Simulation summary

Formula; System; Theory; Remark; I 3d5/2 core-level binding energy (CLBE, from the surface's pre-adsorption vacuum level, aligned to one measured peak) [eV]
(101) face of alpha-cristobalite SiO2 carrying 4.9 hydroxyls per square nanometre as single silanols; "I atom (bonded to Al; accepting an H bond from O; one of 3 alike) of intact adsorbed AlI3, at a coverage of 0.61/nm²"; r2SCAN ΔSCF on r2SCAN+rVV10 geometries; its lab check passed, but had no case like this; 625.63
ZrO2(-111) (monoclinic, hydroxylated, bridging OH at 4.5 nm⁻²); "I atom (bonded to Hf, and to Zr of the surface; accepting an H bond from O; one of 2 alike) of intact adsorbed HfI4, at a coverage of 0.75/nm²"; PBEsol ΔSCF on r2SCAN+rVV10 geometries; "its lab check passed, but had no case like this; a bond of the surface opens"; 624.06